First-principles data

Calculations on orthorhombic U3Fe4Ge4 (#71) with DFT-r2SCAN yield a net moment of 0.21 μB/atom.